DFT results

## short-circuited TaN(111)/Hf₀.₅Zr₀.₅O₂(001)/TaN(111) capacitor with a polar Pca2_1 film and Ta-terminated electrodes, thickness 8 cation planes, ordered alloy, rock-salt TaN strained to the film's in-plane lattice, abrupt single-domain, P relative to the cubic fluorite reference, top interface reduced by 1/2 O per outermost cation, P oriented toward the top interface
RPBE on r2SCAN+rVV10 geometries results
remark: not checked against measurements; an electrode reconstructed; an electrode reconstructed in the reference capacitor; includes any change in the interface's reconstruction
energy relative to the stoichiometric interface (O₂ reference at 0 K, uncorrected): 4.74 eV per O removed